DFT results

PBE0-D3(BJ) run on gaseous MnCl(CO)5 finished: d(Mn-Cl), centre to ligand = 2.352 Å, shortest centre–ligand Mn–C bond length = 1.799 Å, d_max(Mn-C), center to ligand = 1.858 Å, intrinsic atomic orbital (IAO) charge of the central Mn atom = 0.48 e, Q_Bader of the central Mn = 1.06 e